formula	system	theory	shortest bond from adsorbate Br to surface Co [Å]
atomic Br adsorbed on bare Co(0001)	coverage 1.19 per nm²	RPBE	2.52